trigonal Ir-Pt compound IrPt2 (P-3m1, no. 164), interstitial He (He(i)) by DFT-r2SCAN → binding energy of one added He atom -5.12 eV, volume that one added He atom takes up 9.3 Å³, change of the cell's net moment with one He atom added 0.00 μB
IrAsTe (P213), interstitial He by DFT-r2SCAN (remark: in a cell of 12 atoms) → binding energy of one added He atom -2.26 eV, volume that one added He atom takes up 5.5 Å³
cubic tantalum germanide TaGe (P213, no. 198), interstitial He (He(i)) by DFT-r2SCAN → binding energy of one added He atom -3.58 eV, volume that one added He atom takes up 6.7 Å³, change of the cell's net moment with one He atom added 0.00 μB
hexagonal Cu-Zr-Sn compound Cu2ZrSn (P63/mmc, no. 194), interstitial He (He(i)) by DFT-r2SCAN → binding energy of one added He atom -2.73 eV, volume that one added He atom takes up 7.5 Å³, change of the cell's net moment with one He atom added 0.00 μB
Sc3ZrN3 (I-43m), interstitial He by DFT-r2SCAN (remark: in a cell of 28 atoms) → binding energy of one added He atom -2.36 eV, volume that one added He atom takes up 4.8 Å³
tetragonal MgGa2GeN4 (I-42m, no. 121), interstitial He (He(i)) by DFT-r2SCAN (remark: in a cell of 16 atoms) → binding energy of one added He atom -2.00 eV, volume that one added He atom takes up 3.7 Å³
Pd7SnP2 (I4/mmm), interstitial He by DFT-r2SCAN (remark: in a cell of 20 atoms) → binding energy of one added He atom -1.32 eV, volume that one added He atom takes up 5.9 Å³
SrLaNiRuO6 (Pc), interstitial He by DFT-r2SCAN → binding energy of one added He atom -1.85 eV, volume that one added He atom takes up 5.5 Å³, change of the cell's net moment with one He atom added 0.00 μB